With PBEsol on HSE06 geometries, we obtain for the (Zr_Al + N_i) complex in wurtzite AlN [No. 186] (charge +1, spin 1/2, about C1 symmetry, nucleus: Al with 4 N at 1.85 to 1.87 Å, 2.7 Å from the atom with the most spin) (remark: the isotropic part lacks core polarization) an isotropic ²⁷Al HFCC of 63.1 MHz and a ²⁷Al anisotropic hyperfine constant b (A∥ = a + 2b) of 7.49 MHz.